{"formula": "cubic FrRbLuInI6", "sg": "F-43m", "xc": "PET-MAD-S 1.6 (machine-learned potential)", "remark": "doubtful: the cell and its end members may not have kept one structure", "energy of mixing ΔE_mix (reference states: Fr2LuInI6 and Rb2LuInI6, both in space group Fm-3m) [meV/atom]": 1.006}
{"formula": "monoclinic VZrS3Se", "sg": "Cm", "xc": "r2SCAN+D3(BJ)-ATM", "ΔE_f [eV per atom]": -1.36}
{"formula": "trigonal TiAlSi", "sg": "P3_212", "xc": "N12", "lowest Γ-point phonon frequency excluding acoustic modes (imaginary reported as negative) [cm^-1]": 116.1}
{"formula": "hexagonal BaCa", "sg": "P6_3/mmc", "xc": "WC", "D(E) averaged from about 0.2 eV below to about 0.2 eV above E_F [states/eV per atom]": 1.225, "mean Fermi speed [10⁵ m/s]": 2.523}
{"formula": "trigonal GaSbTeO6", "sg": "P312", "xc": "LDA", "remark": "doubtful: it relaxed to a cell whose proportions differ from the given one's by over 8%", "compression modulus [GPa]": 64}
{"formula": "monoclinic CsRb2NbSe3Te", "sg": "Cm", "xc": "r2SCAN", "remark": "without LO-TO splitting", "highest-frequency Γ mode without LO–TO splitting [cm^-1]": 319}
{"formula": "tetragonal TaRh2Cu", "sg": "P4/mmm", "xc": "LDA", "mean atomic volume [Å^3/atom]": 13.6}
{"formula": "InAl3SbAs3", "sg": "P3m1", "case": "-3% biaxial strain in the (10-10) plane", "xc": "HSE06", "lowest Γ-point phonon frequency excluding acoustic modes (imaginary reported as negative) [cm^-1]": 34.85}